First-principles data

- Sc11Ir4Ga9 (Cmmm), 193Ir Mössbauer spectrum: r²SCAN Ir quadrupole splitting 5.22 mm/s, EFG tensor eigenvalue V_zz for Ir 29.8 ×10²¹ V/m², iridium electric field gradient (EFG) asymmetry parameter 0.93
- Ti2Mn2RuIrSi2 (P-4m2), 193Ir Mössbauer spectrum: r²SCAN Ir quadrupole splitting -0.04 mm/s, EFG tensor eigenvalue V_zz for Ir -0.28 ×10²¹ V/m², iridium electric field gradient (EFG) asymmetry parameter 0.00
- WMnCoIr (Pmmm), 193Ir Mössbauer spectrum: r²SCAN Ir quadrupole splitting 1.36 mm/s, EFG tensor eigenvalue V_zz for Ir 8.16 ×10²¹ V/m², iridium electric field gradient (EFG) asymmetry parameter 0.72
- Sr2IrCuAl4 (Amm2), 193Ir Mössbauer spectrum: r²SCAN Ir quadrupole splitting 3.36 mm/s, EFG tensor eigenvalue V_zz for Ir 21.8 ×10²¹ V/m², iridium electric field gradient (EFG) asymmetry parameter 0.11
- DyIrSi (Pnma), 193Ir Mössbauer spectrum: r²SCAN Ir quadrupole splitting -2.49 mm/s, EFG tensor eigenvalue V_zz for Ir -14.1 ×10²¹ V/m², iridium electric field gradient (EFG) asymmetry parameter 0.96
- BaSrAu (Pbca), 197Au Mössbauer spectrum: r²SCAN Au quadrupole splitting -0.89 mm/s, EFG tensor eigenvalue V_zz for Au -8.00 ×10²¹ V/m², gold electric field gradient (EFG) asymmetry parameter 0.52
- Rh2AuZn9 (P4/mmm), 197Au Mössbauer spectrum: r²SCAN Au quadrupole splitting 0.29 mm/s, EFG tensor eigenvalue V_zz for Au 2.78 ×10²¹ V/m², gold electric field gradient (EFG) asymmetry parameter 0.00
- La5AuGa2 (I4/mcm), 197Au Mössbauer spectrum: r²SCAN Au quadrupole splitting -0.87 mm/s, EFG tensor eigenvalue V_zz for Au -8.23 ×10²¹ V/m², gold electric field gradient (EFG) asymmetry parameter 0.00